First-principles data

When the (11-1) surface of NbLaBa2O6 (C2/m, #12) (terminated by O over 2 Ba, from the bulk band edges) is calculated with r2SCAN, the ionization energy is 4.0 eV. When the (11-2) surface of BaSnAs2O8 (C2/m, #12) (terminated by O over O and O, from the bulk band edges) is calculated with r2SCAN, the ionization energy is 8.1 eV. We ran HSE06 on the (100) surface of InSe (Pnnm) (ending in Se over In and Se, from the bulk band edges) and found that its ionization energy is 6.7 eV. When the (010) surface of YNbO8Se2 (Cmce, #64) (terminated by half a layer of O over O, from the bulk band edges) is calculated with r2SCAN, the ionization energy is 7.1 eV.